Simulation summary

According to r2SCAN with semicore states, an In atom (bonded to 5 O at 2.02 to 2.29 Å) in In₂O₃ with an amorphous structure (pristine structure from quench run 3) (remark: such values missed their lab check, which had only other elements; a learned potential made the glass) has a quadrupole coupling constant C_Q of ¹¹⁵In of 340 MHz.

At the LAK on r2SCAN geometries level, an In atom (bonded to 5 O; 3.37 Å from the defect) at interstitial H (charge -1; as a hydroxyl; nearest metals Ga at 2.3 Å, In at 2.5 Å, In at 2.8 Å, In at 3.1 Å and In at 3.4 Å) in a-InGaO (In:Ga = 1:1) (remark: such values missed their lab check, which had only other elements; a learned potential made the glass; metals trap two of the electrons, and in HSE06 such forms are almost never as stable as charge +1; includes a lasting rearrangement of the glass) shows a quadrupole coupling constant C_Q of ¹¹⁵In of 210 MHz.

At the r2SCAN with semicore states level, an In atom (bonded to 5 O at 2.06 to 2.51 Å) in a-InGaZnO₄ cooled at a rate of 3 × 10¹² K/s (pristine structure from quench run 3) (remark: such values missed their lab check, which had only other elements; a learned potential made the glass) shows a quadrupole coupling constant C_Q of ¹¹⁵In of 201 MHz.

According to r2SCAN, an In atom (with a share of the trapped electrons; neighbours O at 2.07, 2.09 and 2.20 Å; nearest metal In at 2.71 Å; 3.1 Å from the defect) at an O vacancy holding one H (charge -1; as H on metal; the missing O was bonded to 3 In and 1 Ga; nearest metals In at 2.0 Å, Ga at 2.1 Å, In at 2.5 Å, In at 3.3 Å and In at 3.6 Å) in a-InGaO (In:Ga = 3:1) (remark: such values missed their lab check, which had only other elements; a learned potential made the glass; it may ionize in a larger cell; metals trap two of the electrons, and in HSE06 such forms are almost never as stable as charge +1; includes a lasting rearrangement of the glass) has a quadrupole coupling constant C_Q of ¹¹⁵In of 277 MHz and an electric-field-gradient (EFG) asymmetry η of 0.17.

At the LAK on r2SCAN geometries level, an In atom (bonded to 5 O at 2.09 to 2.25 Å) in amorphous phase of In-Ga-Zn-O with 10:1:1 cation stoichiometry (pristine structure from quench run 4) (remark: such values missed their lab check, which had only other elements; a learned potential made the glass) shows a quadrupole coupling constant C_Q of ¹¹⁵In of 341 MHz.

At the LAK on r2SCAN geometries level, an In atom (bonded to 5 O; 2.83 Å from the defect) at interstitial H (charge -1; as H on metal; nearest metals Zn at 1.8 Å, In at 1.9 Å, In at 2.8 Å, Zn at 3.1 Å and Ga at 3.3 Å) in amorphous phase of In-Ga-Zn-O with 3:1:2 cation stoichiometry (remark: such values missed their lab check, which had only other elements; a learned potential made the glass; usually not the lowest form at this charge) shows a quadrupole coupling constant C_Q of ¹¹⁵In of -183 MHz.

At the HSE06 on r2SCAN geometries level, an In atom (bonded to 6 O; 3.70 Å from the defect) at an O vacancy holding one H (charge +1; as H on metal; the missing O was bonded to 1 In, 1 Ga and 2 Zn; nearest metals Zn at 1.6 Å, In at 2.0 Å, Ga at 2.5 Å, Zn at 3.1 Å and Zn at 3.3 Å) in amorphous phase of In-Ga-Zn-O with 1:1:2 cation stoichiometry (remark: such values missed their lab check, which had only other elements; a learned potential made the glass; includes a lasting rearrangement of the glass) shows a quadrupole coupling constant C_Q of ¹¹⁵In of 103 MHz.

According to r2SCAN, an In atom (bonded to 5 O; 3.28 Å from the defect) at an O vacancy (charge +2; the missing O was bonded to 4 In; nearest metals In at 2.3 Å, In at 2.3 Å, In at 2.6 Å, In at 2.6 Å and In at 3.3 Å) in amorphous phase of In-Ga-Zn-O with 4:2:3 cation stoichiometry (remark: such values missed their lab check, which had only other elements; a learned potential made the glass) has a quadrupole coupling constant C_Q of ¹¹⁵In of -109 MHz and an electric-field-gradient (EFG) asymmetry η of 0.62.

According to HSE06 on r2SCAN geometries, an In atom (bonded to 6 O; 2.52 Å from the defect) at interstitial H (charge -1; as a hydroxyl; nearest metals Zn at 2.4 Å, In at 2.5 Å, In at 2.6 Å, In at 2.9 Å and In at 3.1 Å) in amorphous phase of In-Ga-Zn-O with 5:1:3 cation stoichiometry (remark: such values missed their lab check, which had only other elements; a learned potential made the glass; it may ionize in a larger cell; metals trap two of the electrons, and in HSE06 such forms are almost never as stable as charge +1; includes a lasting rearrangement of the glass; the sign means little, as η is near 1) has a quadrupole coupling constant C_Q of ¹¹⁵In of -102 MHz.

According to HSE06 on r2SCAN geometries, an In atom (bonded to 5 O; 3.94 Å from the defect) at an O vacancy (charge +2; the missing O was bonded to 1 In and 3 Zn; nearest metals Zn at 2.0 Å, Zn at 2.0 Å, Zn at 2.3 Å, In at 2.7 Å and In at 3.3 Å) in a-InZnO (In:Zn = 2:1) (remark: such values missed their lab check, which had only other elements; a learned potential made the glass) has a quadrupole coupling constant C_Q of ¹¹⁵In of -287 MHz.

At the r2SCAN level, an In atom (bonded to 6 O; to 5 O without the defect; 3.51 Å from the defect) at interstitial H (charge -1; as H on metal; nearest metals In at 1.9 Å, In at 2.0 Å, In at 2.2 Å, Zn at 2.9 Å and In at 3.5 Å) in amorphous In-Ga-Zn oxide (In:Ga:Zn = 5:1:6) (remark: such values missed their lab check, which had only other elements; a learned potential made the glass; usually not the lowest form at this charge; includes a lasting rearrangement of the glass; the sign means little, as η is near 1) shows a quadrupole coupling constant C_Q of ¹¹⁵In of 112 MHz and an electric-field-gradient (EFG) asymmetry η of 0.92.

At the LAK on r2SCAN geometries level, an In atom (with a share of the trapped electrons; neighbours O at 2.17, 2.17 and 2.43 Å; nearest metal Zn at 2.70 Å; 1.08 Å from the defect) at an O vacancy (charge 0; the missing O was bonded to 1 In, 1 Ga and 1 Zn; nearest metals In at 1.1 Å, Zn at 1.8 Å, Ga at 2.9 Å, Zn at 3.1 Å and Zn at 3.3 Å) in amorphous In-Ga-Zn oxide (In:Ga:Zn = 1:1:4) (remark: such values missed their lab check, which had only other elements; a learned potential made the glass) shows a quadrupole coupling constant C_Q of ¹¹⁵In of -378 MHz and an electric-field-gradient (EFG) asymmetry η of 0.85.

According to LAK on r2SCAN geometries, an In atom (with a share of the trapped electrons; neighbours O at 2.11, 2.14, 2.26 and 2.35 Å; H at 2.25 Å; nearest metal In at 2.90 Å; 1.99 Å from the defect) at an O vacancy holding one H (charge -1; as H on metal; the missing O was bonded to 4 In; nearest metals In at 1.8 Å, In at 2.0 Å, In at 2.6 Å, In at 2.8 Å and In at 3.4 Å) in amorphous In-Ga-Zn oxide (In:Ga:Zn = 4:1:1) (remark: such values missed their lab check, which had only other elements; a learned potential made the glass; it may ionize in a larger cell; metals trap two of the electrons, and in HSE06 such forms are almost never as stable as charge +1; the sign means little, as η is near 1) has a quadrupole coupling constant C_Q of ¹¹⁵In of 116 MHz and an electric-field-gradient (EFG) asymmetry η of 0.89.

At the HSE06 on r2SCAN geometries level, an In atom (bonded to 5 O; 2.54 Å from the defect) at an O vacancy (charge +2; the missing O was bonded to 3 In and 1 Ga; nearest metals Ga at 2.1 Å, In at 2.5 Å, In at 2.5 Å, In at 2.7 Å and In at 3.3 Å) in amorphous In-Ga-Zn oxide (In:Ga:Zn = 3:1:1) (remark: such values missed their lab check, which had only other elements; a learned potential made the glass) shows a quadrupole coupling constant C_Q of ¹¹⁵In of -377 MHz.

At the LAK on r2SCAN geometries level, an In atom (bonded to 6 O at 2.09 to 2.33 Å) in a-InZnO (In:Zn = 1:1) (pristine structure from quench run 4) (remark: such values missed their lab check, which had only other elements; a learned potential made the glass) shows a quadrupole coupling constant C_Q of ¹¹⁵In of -237 MHz.

According to LAK on r2SCAN geometries, an In atom (bonded to 6 O; 3.15 Å from the defect) at interstitial H (charge -1; as a hydroxyl; nearest metals Zn at 2.1 Å, Zn at 2.3 Å, Ga at 2.3 Å, In at 2.7 Å and In at 3.0 Å) in amorphous phase of In-Ga-Zn-O with 2:1:1 cation stoichiometry (remark: such values missed their lab check, which had only other elements; a learned potential made the glass; it may ionize in a larger cell; metals trap two of the electrons, and in HSE06 such forms are almost never as stable as charge +1) has a quadrupole coupling constant C_Q of ¹¹⁵In of -147 MHz.

At the LAK on r2SCAN geometries level, an In atom (bonded to 5 O at 2.06 to 2.23 Å) in a-InGaO (In:Ga = 1:2) (pristine structure from quench run 1) (remark: such values missed their lab check, which had only other elements; a learned potential made the glass) shows a quadrupole coupling constant C_Q of ¹¹⁵In of 263 MHz.

At the LAK on r2SCAN geometries level, an In atom (bonded to 5 O at 2.05 to 2.19 Å) in amorphous phase of In-Ga-Zn-O with 1:3:6 cation stoichiometry (pristine structure from quench run 3) (remark: such values missed their lab check, which had only other elements; a learned potential made the glass) shows a quadrupole coupling constant C_Q of ¹¹⁵In of -135 MHz.